{"compound": "LiSrB3S6", "space_group": "Cc", "method": "DD-r²SCANH with spin-orbit coupling", "DD-r²SCANH E_g(min. direct) − E_g(fundamental) [eV]": 0.09}
{"compound": "tetragonal In2TeS4", "space_group": "No. 87", "method": "DD-r²SCANH with spin-orbit coupling", "DD-r²SCANH E_g(min. direct) − E_g(fundamental) [eV]": 0.23}
{"compound": "tetragonal LaVO4", "space_group": "I41/amd", "method": "DD-r²SCANH with spin-orbit coupling", "DD-r²SCANH E_g(min. direct) − E_g(fundamental) [eV]": 0.04}
{"compound": "double perovskite La2MgZrO6", "method": "DD-r²SCANH with spin-orbit coupling", "DD-r²SCANH E_g(min. direct) − E_g(fundamental) [eV]": 0.00}
{"compound": "rhombohedral ErSc(BO3)2", "space_group": "No. 148", "method": "DD-r²SCANH", "remark": "4f levels left out", "DD-r²SCANH E_g(min. direct) − E_g(fundamental) [eV]": 0.00}
{"compound": "Ca2InSbO6", "space_group": "P21/c", "method": "DD-r²SCANH with spin-orbit coupling", "DD-r²SCANH E_g(min. direct) − E_g(fundamental) [eV]": 0.07}
{"compound": "monoclinic ordered HfSe0.5S2.5", "space_group": "No. 6", "method": "DD-r²SCANH with spin-orbit coupling", "DD-r²SCANH E_g(min. direct) − E_g(fundamental) [eV]": 0.17}
{"compound": "tetragonal Mg2GeSiP4", "space_group": "No. 82", "method": "DD-r²SCANH with spin-orbit coupling", "DD-r²SCANH E_g(min. direct) − E_g(fundamental) [eV]": 0.00}
{"compound": "tetragonal MgGa2SiN4", "space_group": "No. 121", "method": "DD-r²SCANH with spin-orbit coupling", "DD-r²SCANH E_g(min. direct) − E_g(fundamental) [eV]": 0.17}
{"compound": "α-K2CO3", "method": "DD-r²SCANH", "DD-r²SCANH E_g(min. direct) − E_g(fundamental) [eV]": 0.00}
{"compound": "cubic CdF2", "method": "DD-r²SCANH with spin-orbit coupling", "DD-r²SCANH E_g(min. direct) − E_g(fundamental) [eV]": 0.55}
{"compound": "sulvanite-type Cu3TaSe4", "space_group": "No. 215", "method": "DD-r²SCANH with spin-orbit coupling", "DD-r²SCANH E_g(min. direct) − E_g(fundamental) [eV]": 0.54}